am-InGaZnO4, Zn atom (neighbours O at 1.89, 1.93, 2.02 and 2.20 Å; H at 1.75 Å; nearest metal Ga at 2.96 Å; 1.75 Å from the defect) at interstitial H (charge 0; as H on metal; nearest metals Zn at 1.8 Å, Zn at 2.3 Å, In at 3.2 Å, Ga at 3.2 Å and In at 3.3 Å) | HSE06 on r2SCAN geometries (remark: a learned potential made the glass; the structure isn't a minimum in HSE06; the isotropic part lacks core polarization; this form is never the stable one in HSE06) | Fermi contact term a_iso for ⁶⁷Zn: -59.7 MHz | ⁶⁷Zn hyperfine coupling A_xx (smallest-magnitude principal value): -35.7 MHz | intermediate-magnitude principal value of the ⁶⁷Zn hyperfine tensor: -64.4 MHz | ⁶⁷Zn hyperfine tensor eigenvalue of greatest magnitude: -78.9 MHz
a-SiO2 (4.1 Si-CH3/nm²), etch step (*O)2Si(CH3)2 + HF(g) + HF(g) → (*O)2SiF(CH3) + CH4(g) + HF(g) (HF replacing CH3, with a second HF as the proton's relay), fourfold-coordinated Si, initially 1.64/1.65 Å from its O neighbors and 1.84/1.85 Å from its C neighbors, 1.85 Å bond dissociates, 1.45 nm² simulation cell | HSE06-D3(BJ)//r2SCAN+rVV10 with a CCSD(T) cluster correction (remark: not checked against measurements; a better way to the gas may need less; may include the release of crowding strain; one patch of a glass that a learned potential made; one site of one small amorphous model) | ΔE_des for removal of both gas-phase products: 0.49 eV